Pd₃Ni (I4/mmm, tetragonal) by DFT-HSE06 → theoretical bandgap 0.00 eV
Ti₇Mn₂ (110) (C2/m, monoclinic), film thickness 11.5 Å by DFT (LDA) → theoretical bandgap 0.00 eV
OsBiSe (P2₁/c, monoclinic) by DFT (LDA) → theoretical bandgap 0.48 eV
HfTaS₂Se₂ (Cm, monoclinic) by HSEsol → theoretical bandgap 0.00 eV
Sc₃Hf₂ZrN₆ (010) (C2/m, monoclinic), film thickness 4.8 Å by DFT-PBEsol → theoretical bandgap 0.00 eV
CoPt₃Se₆ (R-3, rhombohedral) by rVV10 → theoretical bandgap 0.00 eV
MgMn₂F₆ (R-3, rhombohedral) by SCAN+rVV10 → theoretical bandgap 2.99 eV
Mg₂CoBr₆ (P-31m, trigonal), 2D form, 2-layer stack by BEEF-vdW → theoretical bandgap 0.68 eV
Co₂CuAl₃ (P4/mmm, tetragonal) by HSE12s → theoretical bandgap 0.00 eV
Co4ZrNbGe4 (Cmmm) by SOGGA → theoretical bandgap 0.00 eV
Y₂IrSi₂, thin (100)-oriented layer, approximately 13 Å thick, indexed in the ordered unit cell, with La on the outermost Y sites by HISS+SOC → theoretical bandgap 0.00 eV
OsOCl₂ (Immm, orthorhombic), 2D form, 1 ML by rev-vdW-DF2 → theoretical bandgap 0.00 eV